Simulation summary

MGGAC gives Be4CdTe5 in I-4m2 a hole effective mass mh* harmonically averaged over directions of 0.421 m_0 and a median optical transition energy of 6.066 eV.

r2SCAN+D3(BJ) predicts that triclinic C₈H₆N₂O₂Se₄ in P1̄ has a hole effective mass mh* harmonically averaged over directions of 0.510 m_0.

OFR2 gives P2OS2 in C2/m a hole effective mass mh* harmonically averaged over directions of 1.098 m_0.

PBEsol predicts that beta-magnesium pyrovanadate (remark: doubtful) has a hole effective mass mh* harmonically averaged over directions of 2.427 m_0.

PBEsol predicts that monoclinic GaCuMgTe₃ in Cm (remark: doubtful) has a hole effective mass mh* harmonically averaged over directions of 0.175 m_0.

vdW-DF2 predicts that trigonal Li₃FrS₂ in P3̄m1 has a hole effective mass mh* harmonically averaged over directions of 2.924 m_0, a VRH shear modulus G of 4.52 GPa, a Hill-averaged Young's modulus of 11.69 GPa, an elastic stiffness constant C11 of 16.32 GPa and an elastic stiffness constant C12 of 7.42 GPa.

LDA gives RbK2Cu3Bi2 in R-3m a hole effective mass mh* harmonically averaged over directions of 0.508 m_0.

r2SCAN predicts that monoclinic Sn₂SrRb₂Se₄ in C2/m (in the unit cell of Rb₂SrSn₂S₄) (remark: doubtful) has a hole effective mass mh* harmonically averaged over directions of 0.671 m_0.

HSE06 gives orthorhombic ZrGeSiN₄ in Imma (remark: doubtful) a hole effective mass mh* harmonically averaged over directions of 0.673 m_0.

mBJ gives Mg3WN4 in C2/m (+1% biaxial strain in the (001) plane, other dimensions held) a hole effective mass mh* harmonically averaged over directions of 1.006 m_0.

rev-vdW-DF2 gives anorpiment (arsenious sulfide) (at p = 2 GPa) a hole effective mass mh* harmonically averaged over directions of 1.061 m_0 and a median optical transition energy of 4.217 eV.

HSE06+D3 predicts that rhombohedral LaFCl₂ in R3m (at p = 4 GPa) has a hole effective mass mh* harmonically averaged over directions of 0.866 m_0.